Calculated properties

Y replacing Si in 4H-silicon carbide (4H polytype, quasi-cubic (k) Si site, charge -1) was studied in PBEsol (partly with r2SCAN force constants) + T-matrix (remark: not checked against measurements; the defect's scattering is probably a little low; a charged defect's resonance can depend on the cell's size; from a small supercell, whose images affect the defect strongly), where its lowest resonance frequency in phonon scattering from the phase shifts, including broad resonances equals 3.7 THz.
Within PBEsol (partly with r2SCAN force constants) + T-matrix, Cr replacing Mg in periclase (magnesium oxide) (neutral, 4 unpaired electrons) (remark: not checked against measurements; leaves out scattering by the defect's spin or reorientation; sensitive to a small gap between the defect's levels) is found to have a lowest resonance frequency in phonon scattering from the phase shifts, including broad resonances of 6.1 THz.
Within PBEsol (partly with r2SCAN force constants) + T-matrix, N on P's site in zinc-blende InP (space group F-43m) (neutral) (remark: not checked against measurements) is found to have a lowest resonance frequency in phonon scattering from the phase shifts, including broad resonances of 2.7 THz.
Interstitial P in α-Al2O3 (space group R-3c) (charge -1) was studied in HSE06 (partly with r2SCAN force constants) + T-matrix (remark: not checked against measurements; the defect's scattering is probably a little low; a charged defect's resonance can depend on the cell's size), where its lowest resonance frequency in phonon scattering from the phase shifts, including broad resonances equals 4.0 THz.
Substitutional Cu in cubic diamond (carbon) (charge -1, 2 unpaired electrons) was studied in PBEsol (partly with r2SCAN force constants) + T-matrix (remark: not checked against measurements; leaves out scattering by the defect's spin or reorientation; rough, as its spin state depends on the k-points), where its lowest resonance frequency in phonon scattering from the phase shifts, including broad resonances equals 5.9 THz.
Within PBEsol (partly with r2SCAN force constants) + T-matrix, Cu replacing B in zinc-blende boron phosphide (space group No. 216) (charge -2) (remark: not checked against measurements; from a small supercell, whose images affect the defect strongly) is found to have a lowest resonance frequency in phonon scattering from the phase shifts, including broad resonances of 4.3 THz.
Within PBEsol (partly with r2SCAN force constants) + T-matrix, Mn replacing Al in 2H-aluminum nitride (charge -1, 5 unpaired electrons) (remark: not checked against measurements; the defect's scattering is probably a little low; a charged defect's resonance can depend on the cell's size; leaves out scattering by the defect's spin or reorientation) is found to have a lowest resonance frequency in phonon scattering from the phase shifts, including broad resonances of 4.9 THz.
Cu replacing Sn in tetragonal rutile tin dioxide (charge -1, 2 unpaired electrons) was studied in r2SCAN + T-matrix (remark: not checked against measurements; the defect's scattering is probably a little low; a charged defect's resonance can depend on the cell's size; leaves out scattering by the defect's spin or reorientation), where its lowest resonance frequency in phonon scattering from the phase shifts, including broad resonances equals 4.5 THz.
Within PBEsol (partly with r2SCAN force constants) + T-matrix, As replacing O in corundum-type gallium(III) oxide (charge +5, As relaxed off the site, like an interstitial beside a vacancy) (remark: not checked against measurements; the defect's scattering is probably a little low; a charged defect's resonance can depend on the cell's size) is found to have a lowest resonance frequency in phonon scattering from the phase shifts, including broad resonances of 1.6 THz.
Within PBEsol (partly with r2SCAN force constants) + T-matrix, Pt replacing Ga in ZB gallium arsenide (charge +1) (remark: not checked against measurements; the defect's scattering is probably a little low; a charged defect's resonance can depend on the cell's size; rough, as its electronic state depends on the k-points; the force constants are rough; sensitive to a small gap between the defect's levels) is found to have a lowest resonance frequency in phonon scattering from the phase shifts, including broad resonances of 1.2 THz.
Within r2SCAN + T-matrix, a Fe interstitial in zinc-blende GeSi (ordered model, neutral, 2 unpaired electrons) (remark: not checked against measurements; leaves out scattering by the defect's spin or reorientation; the real, disordered material conducts heat much less well) is found to have a lowest resonance frequency in phonon scattering from the phase shifts, including broad resonances of 4.7 THz.
Within r2SCAN + T-matrix, Ge replacing In in c-indium(III) oxide (S6-symmetric In site, charge +1) (remark: not checked against measurements; the defect's scattering is probably a little low; a charged defect's resonance can depend on the cell's size) is found to have a lowest resonance frequency in phonon scattering from the phase shifts, including broad resonances of 4.0 THz.